## Ni5AuGa4 (space group P4/mmm)
r²SCAN results
B<sub>0</sub>: 178 GPa